DFT results

When Rh₉Sc₃Ba₂ (P4/mmm) is calculated with r2SCAN, the theoretical band-gap energy is 0.0 eV.
When uranyl peroxide (UO₂(O₂)) (I4/mmm) is calculated with HSE06, the theoretical band-gap energy is 1.8 eV.
When NaSi₂H (P3m1) is calculated with r2SCAN, the theoretical band-gap energy is 1.7 eV.
When WTl₂Se₄ (C222) is calculated with HSE06, the theoretical band-gap energy is 1.3 eV.
We ran HSE06 on RbScO2 (R-3m) and found that its theoretical band-gap energy is 4.9 eV.
We ran r2SCAN on t-zirconium dioxide and found that its theoretical band-gap energy is 4.6 eV. In the lab, it shows a band gap of 5.8 eV (tetragonal).
We ran r2SCAN on Be₄Cu₃RhNi₂ (P4/mmm) and found that its theoretical band-gap energy is 0.0 eV.
When SmTiO3Cl (C2/m) is calculated with HSE06 (remark: 4f levels left out), the theoretical band-gap energy is 5.0 eV.
When Ti₂ZrBa₃O₉ (Cm) is calculated with HSE06, the theoretical band-gap energy is 3.7 eV.
When TlSbO₃ (C2/m) is calculated with HSE06, the theoretical band-gap energy is 3.3 eV.
We ran optB86b-vdW on Si2O3Cl2 (P321) and found that its theoretical band-gap energy is 5.6 eV.
When BiRuNb (I4mm) is calculated with HSE06, the theoretical band-gap energy is 0.0 eV.